Simulation summary

[r2SCAN+rVV10] otherwise H-covered Si(001)-2×1, band of the wag of H bonded to B and Si (mixed with the motion of the slab's own bonds; twist of BH2 bonded to two Si; one mode per cell) at the reacting site after the step B2H6(g) → BH3* + BH3(g) (at the two atoms of one dimer (bare Si and bare Si)), 2.4 nm² cell (remark: not checked against measurements; this method's intensities are noisy on Si and Ge, and weak ones by twofold or more; the product may have lower forms; less sure, as it couples to atoms that were held): I_IR per cell (E ⊥ surface) = 0.0 km/mol